r2SCAN predicts that Ti₅S₄ (I4/m, No. 87) has a formation energy of -1.45 eV atom⁻¹.
r²SCAN+D3(BJ) gives ordered ZnSn₀.₅Si₀.₅As₂ (I4̄, No. 82) a formation energy of -0.25 eV atom⁻¹.
PET-MAD-S 1.6 (machine-learned potential) gives Ac₄N₂TeSeI₂ (Cm, No. 8) a formation energy of -1.80 eV atom⁻¹.
MACE-MPA-0+D3(BJ) (machine-learned potential) predicts that MgSiPAs (I2₁2₁2₁, No. 24) has a formation energy of -0.35 eV atom⁻¹.
HSE06 gives Hf₂GaZn₃ (R3̄m, No. 166) (remark: doubtful: it includes the strain energy of another functional's geometry) a formation energy of -0.29 eV atom⁻¹.
vdW-DF2 gives CdInSbS (R3m, No. 160) a formation energy of -0.39 eV atom⁻¹.
r²SCAN+rVV10 gives CsRbSn₂O₃ (R3̄m, No. 166) a formation energy of -1.62 eV atom⁻¹.
PBEsol predicts that Rb3Cr3Te5S (Cm) has a formation energy of -0.53 eV atom⁻¹.